Formula	Symmetry	Theory	E_form [eV per atom]
cubic Ba2CoNpO6	Fm-3m	r²SCAN+U	-2.97